Crystal	Space group	Method	Result
UZr2S6	P-31m	r²SCAN+rVV10	nearest neighbours (Zr–S) 2.58 Å; nearest neighbours (U–S) 2.68 Å
Mg5Zn4	C2/m, monoclinic	DFT-r2SCAN	nearest neighbours (Zn–Zn) 2.44 Å; nearest neighbours (Mg–Zn) 2.65 Å
Rb3Zn2CoF9	P-3m1	r²SCAN+U	nearest neighbours (Zn–F) 2.05 Å; nearest neighbours (Co–F) 2.06 Å; nearest neighbours (Rb–F) 2.90 Å
CuOsF6	R-3	DFT-r2SCAN	nearest neighbours (Os–F) 1.92 Å; nearest neighbours (Cu–F) 2.07 Å